Formula, Symmetry, Functional, Remark, Result
AgNbO3/PbSn0.5Ti0.5O3 on PbHf0.75Ge0.25O3(001), -, a dielectric-dependent hybrid + spin-orbit coupling, -, VBO (first layer − the second layer) 0.128 eV; computed band gap of the first layer 2.20 eV; computed band gap of the second layer 3.16 eV
"(Ti,Mg)Ox-inserted amorphous SiO2/HfO2 (inserted cations: 75% Ti, 25% Mg)", -, r²SCAN, a learned potential made the glass, ΔVth -0.209 V; thickness gain 2.21 Å; E_form per cation w.r.t. crystalline oxide 0.119 eV
"Zn0.125Cd0.875Te/Cd0.3125Mg0.6875Te interface, (001) orientation, at the in-plane lattice constant of Zn0.25Cd0.75Te", -, HSE06 + spin-orbit coupling, -, CBO (second layer − the first layer) 0.585 eV; VBO (first layer − the second layer) 0.473 eV; computed band gap of the first layer 1.30 eV; computed band gap of the second layer 2.36 eV
cubic Al(100) on cubic SrZrO3(100), -, r2SCAN+rVV10 with HSE06 band edges, this method failed a lab check: a barrier's change between two metals on one substrate, n-SBH 0.215 eV; p-SBH 4.63 eV
"tetragonal W5Si3(100)/orthorhombic MgSiN2(100), lattice match 2", -, r2SCAN+rVV10, this method failed a lab check: work of separation, interface separation energy 1.82 J/m²
Ia-3 Gd2O3(110) on Fm-3m NaCl(110), -, r2SCAN+rVV10, -, interface separation energy 0.963 J/m²; shortest nearest-neighbor distance across the interface 2.21 Å; interfacial dipole energy -1.63 eV
"Cmcm TiSi2(010) on Fm-3m HfO2(110), fit 2", -, r2SCAN+rVV10 with HSE06 band edges, this method failed a lab check: a barrier's change between two metals on one substrate, n-SBH 1.30 eV; p-SBH 4.14 eV
rhombohedral Y2C(0001)/hexagonal WS2(0001), -, r2SCAN+rVV10, -, shortest nearest-neighbor distance across the interface 2.69 Å; interfacial dipole energy -0.812 eV
PdSe2 on PtS2, -, r2SCAN+rVV10 with HSE06 band edges, -, CBO (top layer − the bottom layer) 0.452 eV
"cubic NaBr(100) on top of cubic Si(110), lattice match 2", -, r2SCAN+rVV10 with HSE06 band edges, -, VBO (film − the substrate) -2.96 eV; CBO (film − the substrate) 1.26 eV
EuSi2 on a Ge(111) substrate, -, r2SCAN with HSE06 band edges, -, n-SBH 0.679 eV; p-SBH -0.0262 eV
F-43m BeTe(100) on I41/a SrZnF4(001), -, r2SCAN+rVV10, -, interface separation energy 1.33 J/m²; shortest nearest-neighbor distance across the interface 1.63 Å; interfacial dipole energy 3.11 eV
tetragonal TiAl3(001)/cubic PbS(100), -, r2SCAN+rVV10, -, shortest nearest-neighbor distance across the interface 2.38 Å; interfacial dipole energy 0.372 eV
Pt in Cu, -, r²SCAN, -, SFE change per unit solute content 1.49 mJ/m² per at.%; pure-metal stacking-fault energy 51.1 mJ/m²; change in crystal volume due to one solute atom 4.86 Å3
cubic SrTe(100) on top of tetragonal PtS(001), -, r2SCAN+rVV10 with HSE06 band edges, -, VBO (film − the substrate) 0.506 eV; CBO (film − the substrate) 1.14 eV
cubic Pt(111)/cubic YIr2(111), -, r2SCAN+rVV10, -, interface separation energy 4.70 J/m²; shortest nearest-neighbor distance across the interface 2.65 Å; contact potential difference Φ(film) − Φ(substrate) 1.96 eV
Ba3ZnNb2O9, "P-3m1, #164", r²SCAN, -, elastic shear modulus 72 GPa; Young modulus 185 GPa
cubic LuS(100)/orthorhombic InVO4(001), -, r2SCAN+rVV10, this method failed a lab check: work of separation, interface separation energy 2.41 J/m²
"cubic BeTe(110) on top of rhombohedral BaTiO3(11-20), lattice match 2", -, r2SCAN+rVV10 with HSE06 band edges, -, VBO (film − the substrate) 3.22 eV; CBO (film − the substrate) 1.94 eV
Mn3Co4Al, "Im-3m, #229", r²SCAN, -, volume 11.4 Å3/atom
orthorhombic Co2Si(101)/hexagonal BN(0001), -, r2SCAN+rVV10, -, shortest nearest-neighbor distance across the interface 2.07 Å; interfacial dipole energy 1.29 eV
"cubic Al(100)/tetragonal BaHfN2(001), lattice match 2", -, r2SCAN+rVV10, -, shortest nearest-neighbor distance across the interface 3.92 Å; interfacial dipole energy 2.38 eV
"(Ta,Ca)Ox-inserted amorphous SiO2/HfO2 (inserted cations: 75% Ta, 25% Ca)", -, r²SCAN, a learned potential made the glass, ΔVth -0.268 V; thickness gain 3.00 Å; E_form per cation w.r.t. crystalline oxide -0.116 eV
P63/mmc NiSb(10-10) on Pa-3 SrN2O6(100), -, r2SCAN+rVV10, this method failed a lab check: work of separation, interface separation energy 0.172 J/m²
cubic ZnTe(110)/orthorhombic CaPtO3(110), -, r2SCAN+rVV10, -, interface separation energy 1.35 J/m²; shortest nearest-neighbor distance across the interface 1.88 Å; interfacial dipole energy -0.949 eV
Sc3TiN4, Cmmm, r²SCAN, -, magnetic moment 0.00 μ_B/atom
SiO2(001) [I-42d]/tetragonal SnO2(100), -, r2SCAN+rVV10, -, interface separation energy 1.33 J/m²; shortest nearest-neighbor distance across the interface 1.67 Å; interfacial dipole energy -0.0489 eV
"tetragonal LaSF(001) on top of cubic Si(110), lattice match 2", -, r2SCAN+rVV10 with HSE06 band edges, -, VBO (film − the substrate) -2.15 eV; CBO (film − the substrate) -0.913 eV
LaWN3, "R3c, #161", r²SCAN, -, formation energy per atom -1.22 eV atom⁻¹
cubic Au(111)/trigonal CaMg2Sb2(0001), -, r2SCAN+rVV10, -, shortest nearest-neighbor distance across the interface 2.59 Å; interfacial dipole energy 1.56 eV
Os(0001)–single-layer ZrS2 interface, -, r2SCAN+rVV10 with HSE06 band edges, "this method failed a lab check: a barrier's change between two contacts, against spectra", n-SBH 0.573 eV; p-SBH 1.41 eV
CdBeS2, "I-42d, #122", r²SCAN, -, formation energy per atom -0.98 eV atom⁻¹